Calculated properties

[HSE06] CsBiO₂ (C2/c), bismuth-site antimony, 1-in-8 replacement: lattice constant a = 8.351 Å, lattice constant b = 9.794 Å, lattice constant c = 5.914 Å, mean distance from the doped site to its 4 nearest neighbours = 2.079 Å, change in volume per atom = -0.241 %
[r2SCAN] Y₂Sc₃In₂N₇ (I4mm), nitrogen-site carbon (next to 1 In and 5 Sc), 14.3% C doping: lattice constant a = 3.344 Å, lattice constant c = 32.53 Å, mean distance from the doped site to its 6 nearest neighbours = 2.328 Å, change in volume per atom = 1.455 %
[r2SCAN] B2 TiRu (Pm3̄m), ruthenium-site iron, 1-in-16 replacement: lattice constant a = 3.060 Å, mean distance from the doped site to its 8 nearest neighbours = 2.626 Å, change in volume per atom = -0.657 %
[PBEsol] Sm₃InN (Pm3̄m): lattice constant a = 4.912 Å [experiment: a = 4.908 Å (cubic)]
[HSE06] BaCrO₄ (I4₁/a), chromium-site tungsten, 1-in-10 replacement: lattice constant a = 5.378 Å, lattice constant c = 13.18 Å, mean distance from the doped site to its 4 nearest neighbours = 1.771 Å, change in volume per atom = 0.999 %
[r2SCAN] fluorite-type PtAl₂ (Fm3̄m), platinum-site zinc, 1-in-8 replacement: lattice constant a = 5.906 Å, mean distance from the doped site to its 8 nearest neighbours = 2.591 Å, change in volume per atom = 0.080 %
[r2SCAN] LaVNiP₂ (I4̄m2): lattice constant a = 3.851 Å, lattice constant c = 11.73 Å
[r2SCAN] AgHg₂BSe₄ (I4̄), silver-site gold, 1-in-4 replacement: lattice constant a = 5.820 Å, lattice constant c = 11.39 Å, mean distance from the doped site to its 4 nearest neighbours = 2.596 Å, change in volume per atom = -0.112 %